DFT (r2SCAN) gives Pd4Se [P-421c] (+1.2% uniaxial strain along [001]) a mean transverse strain ε_trans of -0.482 %.

DFT (r2SCAN) predicts that YScGaN3 [P3m1] (+1.5% uniaxial strain along [1-100]) has a mean transverse strain ε_trans of -0.450 %.

DFT (r2SCAN) gives Mg2CuGaSe4 [I-42m] (+2.4% uniaxial strain along [110]) a mean transverse strain ε_trans of -0.734 %.

DFT (r2SCAN) gives ordered Mg₀.₂₅Zn₀.₇₅ZrRh [I4mm] (-0.8% uniaxial strain along [001]) a mean transverse strain ε_trans of 0.265 %.